Simulation summary

1. BaSrSn4 (space group P2/m): BEEF-vdW formation energy -0.54 eV/atom
2. Cu2HPSe4 (space group P1): hybrid DFT (HSE06) (remark: doubtful: it includes the strain energy of another functional's geometry) formation energy -0.16 eV/atom
3. Pd12In2AlGa (space group I4/mmm, no. 139): DFT (PBEsol) formation energy -0.49 eV/atom
4. FeMn2PtNi4 (space group Pmmm, no. 47): hybrid DFT (HSE06) (remark: not the ground state; doubtful: it relaxed to a cell whose proportions differ from the given one's by over 8%) formation energy -0.35 eV/atom